DFT results

Within r²SCAN, triclinic Ag3Hf2F14 (P-1) is found to have a C45 of 7.8 GPa, a C46 of 15.8 GPa and a C56 of 23.8 GPa.
Within r²SCAN+rVV10, orthorhombic Ho5CoSb2 (Pnma) is found to have a C11 of 113 GPa, a C12 of 52.4 GPa, a C13 of 35.1 GPa, a C22 of 112 GPa, a C23 of 55.3 GPa and a C33 of 100 GPa.